DFT results

Calculations on Al6TeO12 (R-3, rhombohedral) with GGA-PBEsol yield a hole mass (harmonic mean over directions) of 1.101 m_e.